First-principles data

formula, system, theory, remark, result
amorphous In-Zn oxide (In:Zn = 5:1), "In atom (bonded to 6 O; 3.32 Å from the defect) at interstitial H (charge -1; as H on metal; nearest metals Zn at 1.7 Å, In at 2.0 Å, Zn at 2.5 Å, Zn at 3.2 Å and In at 3.3 Å)", LAK on r2SCAN geometries, "such values missed their lab check, which had only other elements; a learned potential made the glass; usually not the lowest form at this charge", quadrupole coupling C_Q of ¹¹⁵In 122 MHz
amorphous In-Ga-Zn-O (In:Ga:Zn = 3:2:1), "In atom (with a share of the trapped electrons; neighbours O at 2.13, 2.14, 2.35, 2.37 and 2.48 Å; nearest metal In at 2.98 Å; 5.54 Å from the defect) at interstitial H (charge -1; as a hydroxyl; nearest metals Ga at 2.5 Å, Ga at 2.6 Å, Ga at 2.6 Å, In at 2.8 Å and In at 2.8 Å)", HSE06 on r2SCAN geometries, "such values missed their lab check, which had only other elements; a learned potential made the glass; it may ionize in a larger cell; metals trap two of the electrons, and in HSE06 such forms are almost never as stable as charge +1; includes a lasting rearrangement of the glass", quadrupole coupling C_Q of ¹¹⁵In 220 MHz; field-gradient asymmetry η 0.33
amorphous indium-gallium oxide (2:1 In:Ga), "In atom (bonded to 5 O; 3.51 Å from the defect) at an O vacancy holding one H (charge -1; as H on metal; the missing O was bonded to 2 In and 1 Ga; nearest metals Ga at 1.8 Å, In at 2.0 Å, In at 2.4 Å, In at 3.4 Å and In at 3.5 Å)", LAK on r2SCAN geometries, "such values missed their lab check, which had only other elements; a learned potential made the glass; it may ionize in a larger cell; metals trap two of the electrons, and in HSE06 such forms are almost never as stable as charge +1; includes a lasting rearrangement of the glass", quadrupole coupling C_Q of ¹¹⁵In 291 MHz
amorphous In-Ga oxide (In:Ga = 1:5), "In atom (bonded to 6 O at 2.11 to 2.35 Å), defect-free, quenched sample 4", HSE06 on r2SCAN geometries, "such values missed their lab check, which had only other elements; a learned potential made the glass", quadrupole coupling C_Q of ¹¹⁵In 185 MHz
amorphous indium-zinc oxide (1:2 In:Zn), "In atom (bonded to 6 O; to 5 O without the defect; 3.68 Å from the defect) at an O vacancy with one H 3.9 Å away (charge -1; as H on metal; the missing O was bonded to 1 In and 3 Zn; the metals nearest to the vacant site are In at 1.7 Å, Zn at 1.8 Å, In at 2.4 Å, In at 2.5 Å and Zn at 3.2 Å)", HSE06 on r2SCAN geometries, "such values missed their lab check, which had only other elements; a learned potential made the glass; it may ionize in a larger cell; metals trap two of the electrons, and in HSE06 such forms are almost never as stable as charge +1; includes a lasting rearrangement of the glass", quadrupole coupling C_Q of ¹¹⁵In -233 MHz
amorphous indium-zinc oxide (1:5 In:Zn), "In atom (bonded to 4 O; to 5 O without the defect; 2.57 Å from the defect) at an O vacancy (charge 0; the missing O was bonded to 1 In and 3 Zn; nearest metals Zn at 1.7 Å, Zn at 1.9 Å, Zn at 2.0 Å, In at 2.6 Å and Zn at 3.1 Å)", LAK on r2SCAN geometries, "such values missed their lab check, which had only other elements; a learned potential made the glass; it may ionize in a larger cell", quadrupole coupling C_Q of ¹¹⁵In 316 MHz
amorphous In-Ga-Zn-O (In:Ga:Zn = 3:1:1), "In atom (bonded to 5 O; 3.88 Å from the defect) at an O vacancy (charge +2; the missing O was bonded to 1 In, 1 Ga and 1 Zn; nearest metals In at 2.1 Å, Ga at 2.1 Å, Zn at 2.4 Å, In at 3.2 Å and Ga at 3.3 Å)", LAK on r2SCAN geometries, "such values missed their lab check, which had only other elements; a learned potential made the glass; the sign means little, as η is near 1", quadrupole coupling C_Q of ¹¹⁵In -199 MHz
amorphous In-Ga oxide (In:Ga = 1:2), "In atom (neighbours O at 2.06, 2.15, 2.18, 2.19, 2.20 and 2.29 Å; nearest metal Ga at 3.00 Å; 3.15 Å from the defect) at interstitial H (charge +1; as a hydroxyl; nearest metals Ga at 2.5 Å, Ga at 2.6 Å, Ga at 2.8 Å, Ga at 2.9 Å and In at 3.1 Å)", r2SCAN, "such values missed their lab check, which had only other elements; a learned potential made the glass; includes a lasting rearrangement of the glass", quadrupole coupling C_Q of ¹¹⁵In 199 MHz; field-gradient asymmetry η 0.49